Computed values

Task: estimate the GGA-PBEsol result for ordered Mg₀.₂₅Zn₀.₇₅Se₀.₇₅Te₀.₂₅ (No. 38).
Answer: minimum optical phonon frequency ω_min at the Γ point (imaginary modes negative) 47.53 cm-1

Task: estimate the PET-OMat-S (machine-learned potential) result for PdPt2As2 (R-3m) (on the lattice of PdPt2Sb2).
Answer: minimum optical phonon frequency ω_min at the Γ point (imaginary modes negative) -55.67 cm-1